First-principles data

Task: estimate the PBEsol result for a two-dimensional crystal of silver(I) fluoride.
Answer: average nearest-neighbor distance 2.357 Å, distance between the outermost atomic planes 3.564 Å, cell length a 3.123 Å and average distance from the Ag site to its 5 nearest neighbors 2.434 Å

Task: estimate the PBEsol result for InAsNi2O6 in No. 146 (lattice parameters set to InSbNi2O6 values).
Answer: average nearest-neighbor distance 1.965 Å and average distance from the As site to its 6 nearest neighbors 1.914 Å

Q: What does LDA give for ordered Hf0.5Zr0.5N in No. 187 (+1.6% biaxial strain in (0001), no Poisson relaxation)?
A: The average nearest-neighbor distance is 2.266 Å, the distance from zirconium to the closest atom in its first coordination shell is 2.284 Å and the first-shell Zr bond distance (max.) is 2.284 Å.

Q: What does PBE give for Sr3Ru2O7 in I4/mmm (-2.25% uniaxial strain along [110], other dimensions held)?
A: The average nearest-neighbor distance is 2.120 Å, the distance from strontium to the closest atom in its first coordination shell is 2.440 Å and the first-shell Sr bond distance (max.) is 2.818 Å.